Experimentally, bulk SnO2 (tetragonal, P42/mnm) has a band gap of 3.6 eV.
Q: What does PBE give for the (110) surface of anatase-type SnO₂ (film thickness 5.7 Å)?
A: The calculated smallest direct gap is 2.072 eV.

Q: What does PBE give for Sc₅GaN₆ (C2/m)?
A: The calculated smallest direct gap is 0.480 eV.